Calculated properties

[HSE06] YCuSi in P63/mmc, hexagonal, substitutional aluminum impurity at the silicon site, 1 in 8: energy of substitution = 1.10 eV
[PBEsol] HgAsP in R3m, rhombohedral: a = 3.392 angstrom, unit cell dimension c = 21.77 angstrom
[r2SCAN+rVV10] ScZr2Co in Pnma, orthorhombic: density of states within about 0.4 eV of the Fermi energy = 1.029 states/eV per atom
[r2SCAN] Au5Cu, thin (010)-oriented layer, about 8 Å thick ({11-20} on the underlying hexagonal axes): WF = 4.97 eV
[r2SCAN] Ti3Pt3GeSi2 in Imm2, orthorhombic, neutral titanium vacancy (site 1 of 2), 36-atom cell: mean outward relaxation of the nearest neighbours around the defect = -0.071 angstrom, largest displacement magnitude among host-lattice atoms = 0.149 angstrom
[PET-OMAD-S (machine-learned potential)] La8AuZn2 in C2/m, monoclinic (remark: without LO-TO splitting): ω_max(Γ) = 144 cm-1
[PBEsol] MgAg2SiS4 in I-42m, tetragonal, neutral antisite magnesium on the silicon sublattice, 32-atom cell, from the pure elements (remark: doubtful): energy of formation = 0.96 eV
[PET-OMat-S (machine-learned potential)] Ir7Rh3 in C2/m, monoclinic: formation energy per atom = -0.02 eV per atom
[PBEsol] LaCu4In in F-43m, cubic: incompressibility = 106 GPa
[HISS+SOC] θ-Al2Cu, substitutional tantalum impurity at the copper site, 25% Ta: density of states within about 0.4 eV of the Fermi energy = 0.298 states/eV per atom
[r2SCAN] Sn6GeSi5 in Pm, Ga substituting for Si (site 3 of 5), 1 in 10: a = 7.401 angstrom, cell parameter along the b axis = 4.240 angstrom, unit cell dimension c = 10.50 angstrom, average distance from the dopant site to its 4 nearest neighbors = 2.519 angstrom, relative change in volume per atom = 0.344 %
[PET-OMat-S (machine-learned potential)] AgCu4Al3 in Pmma, orthorhombic, substitutional cadmium impurity at the silver site, 1 in 4: energy of substitution = 0.44 eV